LaCo2SbAs [P4/nmm] by r2SCAN meta-GGA → magnetisation 0.17 T, spin polarisation at Fermi level -9 %
Hf2MnRu [P4/mmm] by r2SCAN meta-GGA → magnetisation 0.31 T, spin polarisation at Fermi level -34 %
Rb2BaPu3O12 [P-1] by r²SCAN+U → magnetisation 0.073 T
Ti2Mn3Co [R-3m] by r2SCAN meta-GGA → magnetisation 1.00 T, spin polarisation at Fermi level -30 %